First-principles data

Task: estimate the GGA-PBEsol result for MnFeNi2 (space group Pmmm) (remark: not the ground state).
Answer: E_f 0.0 eV atom⁻¹

Q: What does OFR2 give for neutral Mg on the Ta site in Ir₄TaMg₃ (space group P4/mmm, no. 123) (calculated in a cell of 32 atoms)?
A: The near-Fermi-level density of states (DOS, window half-width ≈ 0.4 eV) is 0.365 states/eV per atom.

Task: estimate the GGA-PBEsol result for a (110) film of IrCo2Al (about 7 Å thick, with Ga for the outermost Al).
Answer: average nearest-neighbor distance 2.445 Å, distance between the outermost atomic planes 5.952 Å and substituent–host nearest-neighbor distance in the film 2.487 Å

Task: estimate the GGA-PBEsol result for the (112̄0) surface plane of GaZnAg (space group P3m1, no. 156) (4.4 Å thick).
Answer: surface formation energy 0.9 J/m^2

Q: What does GGA-PBEsol give for Sc₈Te (space group P6̄2m, no. 189)?
A: The near-Fermi-level density of states (DOS, window half-width ≈ 0.4 eV) is 1.179 states/eV per atom.

Task: estimate the SOGGA result for AgSi₂P₃ (space group Cm, no. 8).
Answer: Hill-averaged shear modulus GH 39.78 GPa, modulus of elasticity (Hill average) 105.2 GPa, isotropic Poisson ratio (VRH) 0.322, vL (polycrystal) 6.340 km/s, aggregate shear-wave velocity VS 3.250 km/s and Debye temperature from elastic wave velocities 407.0 K

Task: estimate the LDA result for NaZnHgGaO4 (space group I-4).
Answer: volume 13 Å³ per atom

Q: What does r²SCAN give for the (112̄0) surface plane of Si₄CGe₃ (space group P3m1, no. 156) (3.7 Å thick)?
A: The computed Eg^dir is 0.842 eV.

Q: What does r2SCAN+rVV10 give for the (010) surface plane of Rh₂Cr (space group Cmcm, no. 63) (13.7 Å thick) (remark: doubtful: it includes the strain energy of another functional's geometry)?
A: The surface formation energy is 3.4 J/m^2.

Task: estimate the PBE0 result for In₂NP (space group Pmm2, no. 25).
Answer: computed HOMO-LUMO gap 0.017 eV

Task: estimate the GGA-PBEsol result for a neutral Sr vacancy in SrSi2 (space group R-3m) (24-atom cell, Si-rich).
Answer: formation energy 1.7 eV

Task: estimate the r²SCAN result for a neutral Ti vacancy in VTiO₄ (space group Pmc2₁, no. 26) (calculated in a cell of 24 atoms) (remark: doubtful).
Answer: highest spin magnetic moment among all atomic sites 0.000 Bohr magnetons

Q: What does r²SCAN give for the (100) surface plane of α-uranium disilicide (3.8 Å thick)?
A: The surface formation energy is 1.8 J/m^2.

Q: What does r²SCAN give for Ga₆PAs₅ (space group Pm, no. 6)?
A: The computed widest band gap in the vicinity of the Fermi level is 1.129 eV and the computed HOMO-LUMO gap is 1.129 eV.

Task: estimate the GGA-PBEsol result for the (101) surface plane of Al₄FeMn (space group P4/mmm, no. 123) (8.5 Å thick) (remark: doubtful).
Answer: average nearest-neighbor distance 2.493 Å, film thickness measured between the outermost atomic centers 7.596 Å and minimum nearest-neighbour distance 2.434 Å

Q: What does HSE give for neutral Si on the Zn site in Zn₄SrSi₃ (space group P4/mmm, no. 123) (32-atom cell, chemical potentials of the pure elements) (remark: doubtful: it includes the strain energy of another functional's geometry)?
A: The formation energy is 1.0 eV.